DFT results

Formula  Symmetry  System  Method  Remark  Electron effective mass [electron masses]  measured
monoclinic BaTeCl  C2/m, monoclinic  -  M11-L  doubtful  1.54  -
hexagonal RbBeSb  P6_3/mmc, hexagonal  -  PBEsol  -  0.35  -
rhombohedral Cs3Rb2AuSbAs  R3m, rhombohedral  -  mBJ  -  0.64  -
monoclinic C2H6Zn  P2_1/c, monoclinic  under an applied pressure of 2 GPa  mBJ  -  1.65  -
stillwellite-type lead borophosphate  -  -  PBEsol  -  0.78  -
BaCaSbBr  R-3m  -  HSE06  -  0.59  -
Pb3Cd2S3Te2  R3m  -  mBEEF  -  0.21  -
Pb2HfTiO6  Fm-3m  -  PBEsol  doubtful  0.77  -
PbH3BrClF  Pnma  -  rVV10  -  1.29  -
chalcopyrite CdSnP2  I-42d  -  PBEsol  -  0.04  electron mass 0.035 m_e (density-of-states)
tetragonal lithium orthoniobate (Li3NbO4)  I-42m, tetragonal  -  AM05  -  2.81  -
orthorhombic C2H6IAs  Pbca, orthorhombic  -  r²SCAN+D3(BJ)-ATM  -  1.25  -